Computed values

| formula | space group | theory | net magnetic moment [μB/atom] |
|---|---|---|---|
| cubic La3Cu3Sb4 | I-43d | r²SCAN | 0.00 |
| cation-ordered orthorhombic ZnTiN2 | - | r²SCAN | 0.00 |